Calculated properties

pristine cobalt (0001) substrate, surface Co atom (bonded to 9 Co, and to Cl and Mo of the adsorbate; 0.3 Å above the adsorbate-free surface's top heavy atom) beside the adsorbed product of the step MoO2Cl* → MoO2* + Cl* (earlier: MoO2Cl2 dissociates at its bond to Cl), coverage 1.19 per nm²
functional: RPBE ΔSCF on r2SCAN+rVV10 geometries
remark: its lab check passed, but had no case like this; the product may have lower forms; about the mean of a spin-split line
ΔBE(Co 2p3/2) vs. the substrate peak: -0.20 eV

adsorbate-free CoSi₂(111) cut to expose an intact Si-Co-Si sandwich layer, surface Co atom (bonded to 7 Si, and to Zr of the adsorbate; 0.6 Å below the adsorbate-free surface's top heavy atom; one of 3 alike) beside intact adsorbed Zr(NEtMe)4, coverage 0.91 per nm²
functional: r2SCAN ΔSCF on r2SCAN+rVV10 geometries
remark: its lab check passed, but had no case like this
ΔBE(Co 2p3/2) vs. the substrate peak: -0.16 eV
Co 2p3/2 initial-state shift vs. the substrate line: -0.07 eV
relaxation contribution to the Co 2p3/2 chemical shift with respect to the substrate peak: -0.09 eV

(2×2) phase of fcc-site O on Ir(111) at 1/4 ML coverage, Co atom (in C10H10Co2O4; bonded to 3 C and Co, and to 4 Ir of the surface) of reacted dicobalt hexacarbonyl tert-butylacetylene (split into C10H10Co2O4 (on Ir), CO (on Ir and O) and CO2 (with O from the slab, with no bond to the surface)), coverage 0.98 per nm²
functional: RPBE ΔSCF on r2SCAN+rVV10 geometries
remark: not checked against measurements; other products may be lower; less sure for a transition metal in a compound
core-level Co 2p3/2 binding-energy shift (relative to Co bonded to 5 C and Co in gaseous CCTBA, after adding the adsorbate-free surface's work function): -2.32 eV